Simulation summary

Crystal; System; Functional; Remark; Result
gaseous IrCp(N2)⁻; doublet, anion of: (cyclopentadienyl)(dinitrogen)iridium; ωB97X-D3(BJ); -; "Hirshfeld charge of the iridium atom -0.17 e; cyclopentadienyl Hirshfeld charge q(Cp) -0.49 e; Hirshfeld charge on the dinitrogen ligand -0.33 e; Hirshfeld spin population on the Ir atom 0.71; Hirshfeld spin density on the cyclopentadienyl ligand 0.15; Hirshfeld spin population on the dinitrogen ligand 0.13"
Sb substituting for Si at the (110) twin boundary in MnP-type NiSi; most stable site, one solute atom per 0.68 nm²; r2SCAN meta-GGA; -; "nearest Ni neighbor distance of the Sb solute 2.42 angstrom; nearest Si neighbor distance of the Sb solute 2.76 angstrom; Bader charge of the Sb solute 0.31 e; Voronoi atomic volume of segregated Sb 14.2 Å3"
a free-standing (101) film of 5 cation layers cut from tetragonal (P42/nmc) ZrO2; indexed on a 3.6 × 3.6 × 5.2 Å cell, with 2 × (O replaced by 2 F) on each face per 45 Å² cell; LDA on r²SCAN+rVV10 geometries; not checked against measurements; "surface energy (mean of both faces, relative to the crystal and free HF and H2O at 0 K) -0.1 J/m^2; E − E_ref (ref.: bulk monoclinic P21/c with isolated HF and H2O at 0 K) 15.3 meV per cation; bulk energy of the parent phase with respect to monoclinic P21/c bulk 54.7 meV per cation; ΔE per O → 2 F exchange vs. the bare slab (HF in, H2O out, negative if favorable) -2.199 eV; abs(E_vac(top face) − E_vac(bottom face)) 0.00 eV"
gas-phase dissociative electron attachment e⁻ + CF2=CFCH=CH2 → C2F3⁻ + C2H3; parent molecule: 1,1,2-trifluoro-1,3-butadiene; PBE0-D3(BJ)//ωB97X-D3(BJ); not checked against measurements; minimum energy thermochemically required for the reaction at 0 K 3.14 eV
free pair of neutral sulfur and selenium atoms; lowest electronic state found, relative to the separate atoms; scalar-relativistic ωB97M-V; not checked against measurements; "interaction energy at a separation of 0.2 Å 10196.8 eV; interaction energy at a separation of 0.25 Å 6288.8 eV; interaction energy at a separation of 0.3 Å 4071.8 eV; interaction energy at a separation of 0.35 Å 2772.8 eV; interaction energy at a separation of 0.4 Å 1977.0 eV; interaction energy at a separation of 0.45 Å 1460.8 eV"
amorphous SiO2 with one OH group to six Si (modelled as Si36O75H6); one CO2 molecule, at one cell's bottleneck, in a ring of 10 Si and 10 O atoms, centred 1.91 Å from the nearest atom of the undisturbed glass, closest contact O to H 2.18 Å; r²SCAN+rVV10; the glass is a bond-switching model; "hop distance over the barrier 1.4 angstrom; largest net host-atom displacement for the hop across the barrier 0.5 angstrom; migration energy Em for that individual jump from its shallower side, computed with coarser settings 0.10 eV; single-hop migration barrier from the deeper site (coarser settings) 0.21 eV"
3R-like MoSi2N4 homobilayer with the stacking sequence AbBcBbA BcCaCcB; sites lettered from the bottom, anions in capitals, in an applied vertical field D/ε0, positive upward, atoms held fixed, steps are vacuum above minus below, without the applied field's own drop; rev-vdW-DF2; not checked against measurements; potential step at an applied field of 2 V/nm 3269.1 mV
amorphous Ga2O3; "O atom (neighbours Ga at 1.86 Å (which has 4 O), Ga at 1.86 Å (3 O), Ga at 1.90 Å (4 O); 3.14 Å from the defect) at an O vacancy holding one H (charge 0; as H on metal; the missing O was bonded to 3 Ga; nearest metals Ga at 1.6 Å, Ga at 1.8 Å, Ga at 2.0 Å, Ga at 3.2 Å and Ga at 3.4 Å)"; r2SCAN meta-GGA; "not checked against measurements; a learned potential made the glass; this form is never the stable one in HSE06"; "isotropic hyperfine interaction constant of the ¹⁷O nucleus -61.4 MHz; ¹⁷O hyperfine coupling Axx (smallest-magnitude principal value) -52.9 MHz; intermediate-magnitude ¹⁷O A-tensor principal component -53.0 MHz; principal ¹⁷O hyperfine coupling constant of largest magnitude -78.3 MHz"
amorphous multicomponent oxide with In, Ga and Zn cations in a mole ratio of 3:1:1; "In atom (bonded to 5 O; 3.90 Å from the defect) at an O vacancy holding two H (charge +2; as one H on metal and a hydroxyl; the missing O was bonded to 2 In and 2 Zn; nearest metals In at 2.0 Å, Zn at 2.2 Å, In at 2.4 Å, Zn at 2.7 Å and Zn at 3.1 Å)"; HSE06 on r²SCAN geometries; "such values missed their lab check, which had only other elements; a learned potential made the glass"; C_Q(¹¹⁵In) 313 MHz
Pbcn-phase HfO2; clamped to the polar phase's (011) plane at +3% biaxial strain, in its own lowest orientation; DFT (PBEsol); not checked against measurements; "shortest pseudocubic lattice parameter 4.798 angstrom; pseudocubic lattice parameter bpc, with apc ≤ bpc ≤ cpc 5.385 angstrom; longest pseudocubic axis 5.661 angstrom"
fluorinated α-Al2O3(0001) with 15.3 F/nm²; reaction Al(CH3)* + F* + Al(CH3)3(g) → Al(CH3)2* + AlF(CH3)2(g) at a top Al atom (originally bonded to 3 O and 3 F), 1.37 nm² cell; ωB97M-V//r²SCAN+rVV10; not checked against measurements; ligand uptake energy (negative = exothermic) 1.06 eV
SiI2OC(CH3)(CHC(CH3)(O))(a) fragmentation to acac(a) + SiI2(a) on (011)-oriented, Si-terminated RhSi (MnP type, axes chosen so that b < a < c); acac: acetylacetonate; RPBE//rev-vdW-DF2; not checked against measurements; reaction energy relative to isolated adsorbed species, without coadsorbate interactions 0.32 eV